lutetium-doped HfO2 in the polar Pca2_1 phase, Lu on 6.25% of cation sites with compensating V_O on 1.56% of O sites, (001)-oriented film, ε = -2% (biaxial), one Hf30Lu2O63 special quasirandom structure, monodomain, x1 along the long cell axis, x3 along P referenced to fluorite by LDA (remark: not checked against measurements) → C11 466 GPa, C22 411 GPa, C33 434 GPa, C23 159 GPa, C13 160 GPa, C12 215 GPa
bare MgO(100), C atom (bonded to H, O and 2 C) of intact adsorbed iPrOH, coverage 0.71 per nm² by HSE06 ΔSCF on r²SCAN+rVV10 geometries → binding energy Eb of the carbon 1s level with respect to the vacuum level of the surface without adsorbates (calibrated to one measured line) 291.36 eV
surface reaction NH3* + I* → NH2* + HI* on the Al-terminated Ni2Al3(10-11) surface by harmonic transition-state theory on optB88-vdW//rev-vdW-DF2 (remark: the same calculation in rev-vdW-DF2 missed its lab check on barriers; the path's real top is probably higher; only an estimate, as no saddle converged) → log₁₀(k1/s⁻¹), forward step, per site with θ = 1 for each adsorbed reactant, T = 200 °C -5.5, log₁₀(k1/s⁻¹), forward step, per site with θ = 1 for each adsorbed reactant, T = 300 °C -2.1, log₁₀(k1/s⁻¹), forward step, per site with θ = 1 for each adsorbed reactant, T = 400 °C 0.2, log10 kb (s⁻¹ per site, unit coverages) at 300 °C 7.9
C/Hf(0001) (single adatom) by RPBE (remark: the same calculation in r2SCAN+rVV10 missed its lab check on barriers; the adatom is metastable, as it's lower once it enters or rearranges the surface; it may sink or react before it hops; the slab's magnetism may be an artefact) → activation energy for adatom hopping along the easiest direction 0.995 eV
polar orthorhombic Hf0.5Zr0.5O2 (Pca2₁) with N on 3.12% of anion sites, charge-compensated by vacancies on 1.56% of O sites, (111) film, εxx = εyy = 0%, single SQS cell (Hf16Zr16O61N2) by r2SCAN (remark: not checked against measurements) → mean static dielectric constant at fixed strain 23.5, static dielectric constant perpendicular to the film plane at constant strain 23.4, average ion-clamped dielectric constant ε∞ 4.95, εa at fixed strain (static, long axis) 20.7, εb at fixed strain (static) 24.8, static dielectric constant along the polar c axis at fixed strain 24.9
amorphous In-Ga-O with In:Ga = 1:5, O atom (of a hydroxyl; neighbours Ga at 2.00 Å (which has 5 O), In at 2.22 Å (6 O), In at 2.32 Å (5 O); H at 0.991 Å; 0.99 Å from the defect) at interstitial H (charge +1; as a hydroxyl; nearest metals Ga at 2.5 Å, Ga at 2.6 Å, In at 2.8 Å, Ga at 2.8 Å and In at 2.9 Å) by LAK with a full core hole on r²SCAN geometries (remark: such values missed their lab check; a learned potential made the glass) → change in oxygen K-edge X-ray absorption onset energy from that of the same atom without the defect 2.20 eV, O K-edge NEXAFS centroid shift referenced to the same atom without the defect 1.10 eV
α-cristobalite SiO2(101) with 4.9 single silanols per nm², band of the bend of OH bonded to Si (mixed with the Si-O stretch of OH bonded to Si; one mode per cell) at the reacting site before the step La-O-H* + Hf(NMe2)4 → La-O-Hf(NMe2)3* + HNMe2 (earlier: LaCp3 binds at O-H and loses Cp as CpH, then H2O replaces the grafted group's Cp with OH, releasing CpH (twice)), 1.6 nm² cell by rev-vdW-DF2 (remark: not checked against measurements; other bonds also changed, which the equation doesn't show) → infrared intensity I⊥ (per cell, field perpendicular to the surface plane) 59 km/mol
initially bare Au(111), after adsorbing 4.6 O per nm², removal of one surface atom as Au(g), 0.87 nm² cell by RPBE//r²SCAN+rVV10 (remark: not checked against measurements; a rebuilt layer, which a real surface needn't reach; an upper bound) → removal energy at the easiest site found, with any ligands taken from the surface 2.46 eV
oxygen vacancy (V_O) close to the interface of indium-terminated InAs(001) with Al2O3, 0.4 Å into the amorphous Al2O3 from interface 1, the upper cation-terminated (001) face of InAs against Al2O3, total charge 0, reaction: the O vacancy + H2 → 2 H on its cations by HISS (remark: one path at one site in one model; the H2 is bound to the site; an end point may not be fully relaxed; may include a change elsewhere in the stack; not checked against measurements) → ETS − EFS 1.14 eV
cleavage of the Si–N bond of the silicon nitride cluster model SiF3-NHSiH3 by HF in aqueous solution, no added explicit waters, c(etchant) = 1 mol dm⁻³, via an associative pathway by r²SCAN-D4/SMD//B3LYP-D4 (remark: this method missed its lab check; ωB97M-V's Si-N barriers are far below those from measured etch rates) → free energy of activation ΔG_act (25 °C, max. rise from reactants or any prior minimum) 71.3 kJ/mol, log10 of the pseudo-first-order Eyring rate constant per bond in s⁻¹ at 25 °C and 1 mol/L etchant 0.3
aqueous-phase rupture of the Si-H bond of Si(OSiH3)2(SiH3)-H (Si native oxide cluster) by HF2⁻ accompanied by NH4⁺, 3 extra explicit H2O, [preassociated etchant] = 1 M, associative mechanism by r²SCAN-D4/SMD//B3LYP-D4 (remark: this method missed its lab check; the change with temperature is unreliable) → log10 of the reaction rate per bond in 1/s from the Eyring equation at 80 °C with the preassociated etchant complex at 1 M 4.3
clean Mo(211) surface after uptake of 8.3 S atoms/nm², 0.97 nm² supercell by RPBE//r²SCAN+rVV10 (remark: a rebuilt layer, which a real surface needn't reach; r2SCAN+rVV10 missed its lab check on level shifts; r2SCAN+rVV10's magnetism here may be an artefact) → vacuum level relative to the Fermi level 4.78 eV, modification-induced work function change, ΔΦ 0.85 eV
V_O + 2F defect close to the β-Ga2O3(-201)/amorphous SiO2 interface, at a depth of 1.0 Å inside the β-Ga2O3, measured from interface 1 by TASK (remark: one site in one model; the same calculation in HSE06 missed its lab check) → ε(+1/0) − E_VBM(β-Ga2O3) 0.02 eV
clean GaN(10-10) surface, surface N atom (bonded to 3 Ga, and to S of the adsorbate; 0.1 Å above the adsorbate-free surface's top heavy atom) beside reacted SF6 (split into F3S (on N), F (on N) and 2 × F (on Ga)), adsorbate coverage of 1.01 per nm² by HSE06 ΔSCF on r²SCAN+rVV10 geometries (remark: its lab check passed, but had no case like this; other products may be lower) → binding energy Eb of the nitrogen 1s level with respect to the vacuum level of the surface without adsorbates (calibrated to one measured line) 402.47 eV, N 1s BE shift from the substrate signal 0.68 eV
clean GaAs(111)B-2×2, reaction Ga(C2H5)3(g) → Ga(C2H5)2* + C2H5* (dissociative adsorption) at two atoms of one trimer (bare As and bare As), 1.66 nm² cell by transition-state theory on r²SCAN+rVV10 (remark: this method missed its lab check on barriers) → common logarithm of the rate constant in s⁻¹ for the adsorbed reactant to cross the barrier at 400 °C 2.6, common logarithm of the rate constant in s⁻¹ for the adsorbed reactant to cross the barrier at 550 °C 4.4, common logarithm of the rate constant in s⁻¹ for the adsorbed reactant to cross the barrier at 700 °C 5.7
amorphous In-Ga-O with In:Ga = 1:1, metal with a share of the trapped electrons at interstitial H (charge -1; with two electrons trapped on metals) by HSE06 ΔSCF on r²SCAN geometries (remark: not checked against measurements; a learned potential made the glass; without the cell's charged background, about 0.2 eV higher per unit of positive charge; some sites may ionize in a larger cell; most sites include a lasting rearrangement of the glass; most sites are probably less stable than at charge +1) → mean Ga 2p core-level binding-energy shift over 11 Ga sites (relative to the Ga mean in the defect-free film) -0.65 eV, Ga 2p binding energy minus its mean value in the defect-free film (minimum over 11 Ga sites) -1.32 eV, Ga 2p BE shift vs. the defect-free film's Ga mean (highest of 11 sites occupied by Ga) -0.19 eV
clean (111) surface of rhodium, band of the antisymmetric N-C stretch of CH3 bonded to N (mixed with the rock of CH3 bonded to N; the higher in wavenumber of 2 such; one mode per cell) at the reacting site after the step SiMe3(NMe2) → SiMe3* + NMe2*, 1.0 nm² surface cell by r²SCAN+rVV10 (remark: not checked against measurements; the product may have lower forms) → infrared intensity I⊥ (per cell, field perpendicular to the surface plane) 0.0 km/mol
cubic ordered ZnSe0.25S0.75 in No. 215, point defect Al_{Zn}, chemically ordered alloy, elemental reservoirs (Δμi = 0 for all species) by r²SCAN with HSE06 band edges (remark: not checked against measurements) → defect formation energy with EF halfway between the VBM and CBM -0.56 eV, favoured charge state with the Fermi energy at the middle of the band gap 1 e
Si self-diffusion along the Σ3 (112)[1-10] symmetric tilt grain boundary in diamond-cubic Si, charge state of the defect: 0 by DD-PBE0 (remark: not checked against measurements) → energy required to form a Si vacancy 3.19 eV, Si self-interstitial atom formation energy 2.32 eV
Si-H bond scission in Si(SiH3)2(OH)-H by HF plus H3O⁺ in aqueous solution (model of silicon), 3 extra explicit H2O, [preassociated etchant] = 1 M, associative mechanism by r²SCAN-D4/SMD//B3LYP-D4 (remark: this method missed its lab check; the change with temperature is unreliable) → log10 of the reaction rate per bond in 1/s from the Eyring equation at 80 °C with the preassociated etchant complex at 1 M 3.5
HCHO adsorbed on Ir(111) precovered with 2.9 PF3 per nm², 1.03 nm² cell by optB88-vdW//rev-vdW-DF2 (remark: the same calculation in rev-vdW-DF2 missed its lab check on clean surfaces) → adsorption energy ΔE_ads (exothermic negative) -1.07 eV
low-density a-InGaZnO4 (ρ = 5.53 g/cm³), O atom (neighbours Ga at 1.90 Å (which has 4 O), Ga at 1.97 Å (4 O), Zn at 2.09 Å (4 O), In at 2.36 Å (5 O)), quenched, defect-free, sample ID 8, 1 eV broadening applied, energy calibrant: measured ZnO peak by r²SCAN with a full core hole (remark: not checked against measurements; a learned potential made the glass) → O K-edge absorption cross section at the 1st of 3 peaks 1.62 Mb, peak absorption cross section at the oxygen K edge (2nd peak out of 3) 0.90 Mb, photoabsorption cross-section σ at the 3rd of 3 O K-edge peaks 0.50 Mb
orthorhombic Si2CN4 in No. 41, point defect La_{C} by r2SCAN → La site-projected magnetic moment inside the PAW augmentation sphere, defect charge +2 -0.01 μ_B, La site-projected magnetic moment inside the PAW augmentation sphere, defect charge -2 0.01 μ_B
exit-channel complex of the gas-phase Zn(C2H5)2 + O → Zn(C2H4)(C2H5) + OH abstraction, total spin 1 by r²SCAN-D4//ωB97X-D3(BJ) (remark: not checked against measurements) → relative enthalpy at 298 K (vs. separated reactants) -248.0 kJ/mol
gaseous GaEt3, name: triethylgallium (TEGa) by G0W0@ωB97X-D3(BJ)//ωB97X-D3(BJ) (remark: not checked against measurements) → negative of the energy of occupied level 8 relative to vacuum, counted from the highest, degenerate levels grouped 25.1 eV, negative of the energy of occupied level 9 relative to vacuum, counted from the highest, degenerate levels grouped 25.2 eV
inward diffusion of H on ferromagnetic Ni (111), inward hop of the weakest-bound adsorbed H (10.5 nm⁻², 5/cell) from its most stable surface site to the most stable site ≤2.15 Å under the surface, other adatoms remaining on top, no tunneling by r²SCAN+rVV10 + harmonic transition-state theory on rescaled rev-vdW-DF2 geometries and vibrations (remark: not checked against measurements) → rate constant at 200 °C expressed as log₁₀(k/s⁻¹) 3.5, rate constant at 300 °C expressed as log₁₀(k/s⁻¹) 5.2, rate constant at 400 °C expressed as log₁₀(k/s⁻¹) 6.4
MgAl2O4 spinel in Fd-3m, Ca on Al's site by DD-RSH-CAM (remark: a lower state may be missing; this method missed its lab check on levels) → photoluminescence linewidth at 300 K for recombination of a conduction-band electron with the defect in charge state 0 0.84 eV
amorphous 3:1:2 indium-gallium-zinc oxide, O atom (bonded to 1 Ga and 3 Zn; 3.61 Å from the defect) at an O vacancy (charge +2; the missing O was bonded to 1 In, 1 Ga and 1 Zn; nearest metals Zn at 1.8 Å, Ga at 2.0 Å, In at 2.6 Å, In at 3.3 Å and In at 3.4 Å) by LAK on r²SCAN geometries (remark: such values missed their lab check; a learned potential made the glass; the structure isn't a minimum in HSE06) → C_Q(¹⁷O) -3.13 MHz
am-Ga2O3, O atom (bonded to 3 Ga at 1.80 to 1.96 Å), non-defective cell, melt-quench realization 8 by LAK on r²SCAN geometries (remark: such values missed their lab check; a learned potential made the glass) → C_Q(¹⁷O) 4.84 MHz
B at an Nb site in a-NbN, averaged over sites by r2SCAN (remark: not checked against measurements; a learned potential made the glass; some hops differ from the host atom's; only 2 sites gave a value; sites were chosen for an easy hop of the host's atom) → defect-pair binding energy with a neighbouring V_Nb (positive: attractive, negative: repulsive) 0.05 eV, vacancy-hop activation energy relative to Nb self-diffusion (migration barrier difference minus binding energy) -0.86 eV
amorphous In-Zn-O with In:Zn = 1:3, metal with a share of the trapped electrons at interstitial H (charge -1; with two electrons trapped on metals) by LAK on r²SCAN geometries (remark: such values missed their lab check; a learned potential made the glass; most sites may ionize in a larger cell; some sites include a lasting rearrangement of the glass; most sites are probably less stable than at charge +1) → absolute ⁶⁷Zn C_Q (mean of 20 sites where that metal is Zn) 23.1 MHz, ⁶⁷Zn NMR quadrupolar coupling magnitude abs(C_Q), lowest of 20 Zn sites 11.0 MHz, max abs(C_Q) of ⁶⁷Zn over 20 sites where the atom is Zn 44.5 MHz, standard deviation (1σ) of the magnitude of the ⁶⁷Zn quadrupolar coupling constant C_Q over 20 Zn sites 8.8 MHz
a Si dangling bond (backed by two Si and one O) near the interface of HfO2 on Si(001), 0.4 Å into the Si from interface 1, the upper (001) face of Si against HfO2, total charge 0, reaction: Si-H + H2O → Si-OH + H2 by r²SCAN + transition-state theory with a kT/h prefactor (remark: one path at one site in one model; more than one step, with one saddle converged; not checked against measurements) → common logarithm of the zero-point-corrected back-reaction rate in s⁻¹ at 125 °C -13.7, common logarithm of the zero-point-corrected back-reaction rate in s⁻¹ at 400 °C -2.6